formula & symmetry & theory & result \\
\hline
Na2P2S6 & P2_1/m, monoclinic & r2SCAN & stiffness coefficient c44 7.6 GPa; stiffness coefficient c55 2.3 GPa; stiffness coefficient c66 3.9 GPa; stiffness coefficient c15 1.9 GPa; stiffness coefficient c25 1.4 GPa; stiffness coefficient c35 -3.5 GPa \\
C8H22N8NiO10 & P-1, triclinic & r²SCAN+rVV10 & stiffness coefficient c44 7.7 GPa; stiffness coefficient c55 17.5 GPa; stiffness coefficient c66 18.1 GPa; stiffness coefficient c14 -1.4 GPa; stiffness coefficient c15 -9.0 GPa; stiffness coefficient c16 -12.3 GPa \\